At the r2SCAN level, CaCuOS [P6₃mc, no. 186] shows a formation energy per atom of -1.63 eV per atom.